DFT results

third intermediate in the aqueous cleavage of the Si-Si bond of SiF3-SiH2SiH3 (a cluster model of silicon) by F⁻, 3 further explicit waters, etchant at 1 mol/L, associative path; at this point: with the bond broken and a new group on the center | ωB97M-V/SMD//B3LYP-D4 | intrinsic atomic orbital partial charge on the central silicon atom: 2.08 e | net atomic charge of the leaving Si from IAO population analysis: -0.33 e | Si-O WBO (newly formed bond): 0.59
second intermediate in the aqueous cleavage of the Si-Si bond of SiH2(OH)-SiH3 (a cluster model of silicon) by water (helped by NH3), 3 further explicit waters, etchant at 1 mol/L, associative path; at this point: with the bond broken and a new group on the center | ωB97M-V/SMD//B3LYP-D4 | intrinsic atomic orbital partial charge on the central silicon atom: 1.35 e | net atomic charge of the leaving Si from IAO population analysis: -0.25 e
second intermediate of the Si(GeH3)(OH)2–GeH3 cluster (modelling SiGe) during hydrolytic cleavage of its Si–Ge bond in water, 4 further explicit waters, in pure water, associative path; at this point: with the bond broken and a new group on the center | ωB97M-V/SMD//B3LYP-D4 | intrinsic atomic orbital partial charge on the central silicon atom: 1.57 e | net atomic charge of the leaving Ge from IAO population analysis: -0.36 e
transition state no. 3 in the aqueous OH⁻ reaction that cleaves the homonuclear Si-Si bond of SiH2(SiH3)-SiH3, a silicon cluster model, 1 further explicit water, etchant at 1 mol/L, associative path; at this point: H transfer | ωB97M-V/SMD//B3LYP-D4 | intrinsic atomic orbital partial charge on the central silicon atom: 0.85 e | net atomic charge of the leaving Si from IAO population analysis: -0.03 e
second intermediate in the aqueous cleavage of the Si-Si bond of Si(OH)3-Si(SiH3)(GeH3)2 (a cluster model of SiGe) by HF2⁻, 3 further explicit waters, etchant at 1 mol/L, associative path; at this point: with the bond broken and a new group on the center | ωB97M-V/SMD//B3LYP-D4 | intrinsic atomic orbital partial charge on the central silicon atom: 1.99 e | net atomic charge of the leaving Si from IAO population analysis: -0.46 e | Si-F WBO (newly formed bond): 0.62
the third intermediate in the aqueous cleavage of the Si-Si bond of SiHF-Si on an edge of a ten-atom cage cut from silicon and capped with H, as on a (100) face (a cluster model of silicon) by F⁻ with NH4⁺, 3 further explicit waters, etchant at 1 mol/L, its parts already together, associative path; at this point: with the bond broken and a new group on the center | ωB97M-V/SMD//B3LYP-D4 | intrinsic atomic orbital partial charge on the central silicon atom: 1.32 e | net atomic charge of the leaving Si from IAO population analysis: -0.43 e | Si-O WBO (newly formed bond): 0.34
fourth transition state in the aqueous cleavage of the Si-Si bond of SiF2-Si on an edge of a ten-atom cage cut from silicon and capped with H, as on a (100) face (a cluster model of silicon) by water (helped by NH3), 3 further explicit waters, etchant at 1 mol/L, associative path; at this point: H transfer | ωB97M-V/SMD//B3LYP-D4 | intrinsic atomic orbital partial charge on the central silicon atom: 1.65 e | net atomic charge of the leaving Si from IAO population analysis: -0.25 e
second intermediate in the aqueous cleavage of the Si-Si bond of SiH(SiH3)(OH)-SiH3 (a cluster model of silicon) by F⁻ with NH4⁺, 3 further explicit waters, etchant at 1 mol/L, its parts already together, associative path; at this point: with the bond broken and a new group on the center | ωB97M-V/SMD//B3LYP-D4 | intrinsic atomic orbital partial charge on the central silicon atom: 1.26 e | net atomic charge of the leaving Si from IAO population analysis: -0.25 e | Si-F WBO (newly formed bond): 0.58